Simulation summary

The (100) surface of BPS4 (space group I-4) (5.3 Å film) was studied in PBEsol, where its ionization potential equals 5.9 eV. A (11-20)-oriented surface of Al2NP (space group P3m1) (film thickness 3.5 Å) was studied in LDA, where its ionization potential equals 5.9 eV. A (001)-oriented surface of CrB-type NbB (space group Cmcm) (film thickness 6.3 Å) was studied in vdW-DF-C09 (remark: doubtful: it includes the strain energy of another functional's geometry), where its surface energy equals 3.9 J/m². Within PBEsol, a (001)-oriented surface of pyrite-type FeSe2 (film thickness 11.4 Å) (remark: doubtful) is found to have an ionization potential of 4.8 eV. Within MACE-MPA-0 (machine-learned potential), SnGe2N4 (space group Cc) is found to have a formation energy of 0.1 eV per atom. ZrSnSe4 (space group P2/m) was studied in optB88-vdW, where its density of states within about 0.2 eV of the Fermi level equals 0.246 states/eV per atom. A sheet of 1T-TiSe2 (space group P-3m1) (1 layer) was studied in r2SCAN+D3(BJ), where its cleavage energy equals 0.4 J/m². Within LDA, a (110)-oriented surface of L10 TiAl (film thickness 8.0 Å) is found to have a density of states within about 0.2 eV of the Fermi level of 1.009 states/eV per atom. Within LDA, InAl3As4 (space group P-43m) is found to have a volume of 24 Å³ per atom. Within PBE, a neutral Ge vacancy (site 5 of 5) in SnSi4Ge5 (space group Cm) (30-atom supercell) is found to have a calculated gap between filled and empty levels of 0.000 eV. A neutral W vacancy in a sheet of ReMoW2S8 (36-site supercell, all Δμ = 0 relative to the elemental phases) was studied in PBEsol, where its formation energy equals 3.8 eV. Within r2SCAN, a (111)-oriented surface of antifluorite Mg2Sn (space group Fm-3m) (film thickness 15.6 Å) is found to have a surface energy of 0.5 J/m². Within r2SCAN+D3(BJ)-ATM, a neutral S vacancy (site 1 of 4) in In2SeS (space group P1) (32-site supercell, all Δμ = 0 relative to the elemental phases) (remark: doubtful: it includes the strain energy of another functional's geometry) is found to have a formation energy of 2.8 eV. A neutral B vacancy in w-BN (space group P6_3mc) (biaxial ε∥ = +2.4% on (0001), 48 atoms/cell) was studied in LDA, where its net spin moment of the cell equals 3 μB and its largest spin moment on one atom equals 0.497 μB. Ti substituting for Lu (site 1 of 2) in LuGaO3 (space group P63cm) (1 in 6) was studied in PBEsol (remark: doubtful: the moment doesn't fit the electron count, so bands are partly filled on this k-mesh), where its calculated widest gap near the Fermi level equals 2.726 eV and its calculated gap between filled and empty levels equals 0.000 eV. A (11-20)-oriented surface of RuIrCo (space group P3m1) (film thickness 6.6 Å) was studied in MACE-MPA-0 (machine-learned potential), where its surface energy equals 2.6 J/m². LaZrBr2 (space group R3m) was studied in PBE+D3(BJ), where its volume equals 29 Å³ per atom. A (010)-oriented surface of In2GaAl2P5 (space group Cm) (film thickness 4.0 Å) was studied in PBE, where its calculated band gap equals 2.0 eV. A (11-20)-oriented surface of ilmenite-type MgSnO3 (film thickness 7.9 Å) was studied in LDA, where its electron affinity equals 5.8 eV. Within PBE+D3(BJ), a sheet of InGa3Se4 (space group Cm) (1 layer) is found to have a cleavage energy of 0.3 J/m². A sheet of SnPb2Ge3Se6 was studied in SevenNet-l3i5 (machine-learned potential), where its formation energy equals -0.3 eV per atom. A neutral Sn-on-Ti antisite in TiSnS3Se (space group P3m1) (24-site supercell, all Δμ = 0 relative to the elemental phases) was studied in PET-OMat-S (machine-learned potential) (remark: doubtful: it includes the strain energy of another functional's geometry), where its formation energy equals 3.2 eV. NbTi3O8 (space group Pmm2) was studied in PBE, where its lattice constant a equals 3.882 Å, its lattice constant b equals 6.099 Å and its lattice constant c equals 9.006 Å. WMoSi4 (space group C2/m) was studied in PBE, where its formation energy equals -0.4 eV per atom.